Computed values

When CuMg30NiO32 (space group P4/mmm) is calculated with r²SCAN+U, the μ_Cu is -0.69 μB and the μ_Ni is 1.69 μB.
We ran r2SCAN meta-GGA on Ni4Pd2Pt (space group Cmmm) and found that its μ_Pd is 0.23 μB and its μ_Pt is 0.25 μB.
We ran r2SCAN meta-GGA on CeCr4Se8 (space group R-3m) and found that its μ_Ce is 0.63 μB.
We ran r²SCAN+rVV10 on Rb3La2NpSe6 (space group C2/m) and found that its μ_Np is 3.74 μB.
When NiPt5Cu6 (space group Immm) is calculated with r2SCAN meta-GGA, the μ_Ni is 0.87 μB.
We ran r2SCAN meta-GGA on Ti2VPt9 (space group P4/mmm) and found that its μ_Ti is 0.06 μB and its μ_V is 1.81 μB.
When Cr2P3TeO12 (space group Cc) is calculated with r²SCAN+U, the μ_Te is 0.19 μB.
When CrWO4 (space group Pc) is calculated with r²SCAN+U, the μ_Cr is 2.51 μB and the μ_W is 0.43 μB.